r2SCAN gives ordered Cd0.625Hg0.125Zn0.25S (space group No. 156) a calculated density of 4.976 g/cm³, a ⟨dNN⟩ of 2.472 Å, an a-axis length of 4.065 Å, a lattice parameter c of 26.82 Å and an avg. NN distance at the S site (4 neighbors) of 2.500 Å. OFR2 predicts that Hf3Si2 (space group No. 127) has an electronic DOS in a window of about ±0.2 eV centered on the Fermi energy of 0.689 states/eV per atom. r2SCAN predicts that AgPtSb (space group No. 216) (at the lattice parameters of CuPtSb) has an electronic DOS in a window of about ±0.2 eV centered on the Fermi energy of 0.393 states/eV per atom, a mean carrier speed at the Fermi energy of 10.35 10⁵ m/s, an isotropically averaged Drude plasma energy of 7.629 eV and a (ρλ)_avg over directions of 8.697 10⁻¹⁶ Ω m². SevenNet-l3i5+D3(BJ) (machine-learned potential) predicts that LaLuCu2O4 (space group No. 164) has a bulk modulus B of 108 GPa. HISS gives Ba4CuAuO4Cl2 (space group C2/m) a Hill-averaged shear modulus GH of 16.40 GPa, a VRH Young's modulus of 44.13 GPa, a highest phonon frequency at q = 0 for the cell used in the calculation of 634.4 cm^-1, a ΔH_mix relative to Ba2AuO2Cl (R-3m) and Ba2CuO2Cl (R-3m) of 0.834 meV per atom, a Poisson's ratio (Voigt–Reuss–Hill average) of 0.346 and a longitudinal acoustic velocity (polycrystalline average) of 3.670 km/s. MACE-MPA-0+D3(BJ) (machine-learned potential) predicts that SrAgAsO4 (space group Cmcm) (on the lattice of CaAgAsO4) has a lowest q = 0 optical phonon frequency ν_opt (minus sign if imaginary) of -67.05 cm^-1. r2SCAN gives AgCd2GaSe4 (space group I-42m) (remark: doubtful) a static dielectric constant ε0 of 10. PBEsol predicts that ordered ZnTe0.25S0.75 (space group No. 186) has an E_form of -0.7 eV atom⁻¹. vdW-DF-C09 gives ordered Al0.5Ga0.5N (space group No. 160) (biaxially strained by -1.6% in the (0001) plane) a mean atomic volume of 11 A^3/atom. PBEsol predicts that ordered Ti0.5Zr0.5SnSb (space group No. 99) has a mean atomic volume of 22 A^3/atom. PBEsol predicts that barium zinc oxysulfide (space group No. 186) (remark: without LO-TO splitting) has a top zone-centre optical mode of 594 cm^-1. CHGNet 0.3.0 (machine-learned potential) predicts that K2CoF2Br2 (space group No. 12) (biaxially strained by +1% in the (001) plane) has a ΔE vs. the undeformed cell of 0.431 meV per atom and a mean in-plane normal stress in the tension-positive convention of 0.287 GPa. r2SCAN+D3(BJ)-ATM gives TiWS2Te2 (space group No. 156) a theoretical Eg of 0.0 eV. LDA gives CoSn4 (space group Ccce) (on the lattice of AuSn4) an electronic DOS in a window of about ±0.2 eV centered on the Fermi energy of 0.596 states/eV per atom. r2SCAN gives ordered In0.25Al0.75As0.25Sb0.75 (space group No. 8) (+3% (001) biaxial strain, out-of-plane dimension fixed) a lowest q = 0 optical phonon frequency ν_opt (minus sign if imaginary) of 47.23 cm^-1. MACE-MPA-0 (machine-learned potential) predicts that NbHfCN (space group I-4m2) has a bulk modulus B of 294 GPa. PET-OMAD-S (machine-learned potential) predicts that Mg4Ag3In (space group No. 123) has a bulk modulus B of 61 GPa. r2SCAN predicts that WRu2Ag (space group No. 63) has a λ of 0.707 and an electron MFP at 300 K of 2.005 nm. r2SCAN predicts that Cd4Zn3S7 (space group R3m) has a lowest q = 0 optical phonon frequency ν_opt (minus sign if imaginary) of 25.19 cm^-1, a lattice thermal conductivity (κxx + κyy + κzz)/3 at 300 K of 6.444 W/mK, an in-plane (⊥ c) lattice thermal conductivity at 300 K of 6.997 W/mK, a κph ∥ c at 300 K of 5.338 W/mK and an isotopically pure lattice thermal conductivity κ_pure at 300 K, averaged over x, y and z of 6.641 W/mK. PET-OMAD-S (machine-learned potential) gives Ba2CuSi (space group No. 160) a mean atomic volume of 36 A^3/atom. HSE06 predicts that ordered In0.25Ga0.625Al0.125As (space group No. 156) (at the lattice parameters of In2Ga5AlP8) has a theoretical Eg of 1.1 eV. MACE-MPA-0+D3(BJ) (machine-learned potential) predicts that ScTaO4 (space group Pnc2) has a Hill-averaged shear modulus GH of 71.51 GPa, a VRH Young's modulus of 187.6 GPa, a Poisson's ratio (Voigt–Reuss–Hill average) of 0.312, a longitudinal acoustic velocity (polycrystalline average) of 6.180 km/s, a polycrystalline transverse sound velocity of 3.233 km/s and a Debye temperature (elastic) of 473.9 K. r2SCAN+D3(BJ)-ATM predicts that CaAg2 (space group No. 74) (biaxially strained by -1.5% in the (010) plane) has an electronic DOS in a window of about ±0.2 eV centered on the Fermi energy of 0.365 states/eV per atom, a ΔE vs. the undeformed cell of 4.188 meV per atom and a mean in-plane normal stress in the tension-positive convention of -2.077 GPa. PET-OMat-S (machine-learned potential) predicts that Cs5AuI4 (space group No. 139) has a lowest q = 0 optical phonon frequency ν_opt (minus sign if imaginary) of 11.37 cm^-1.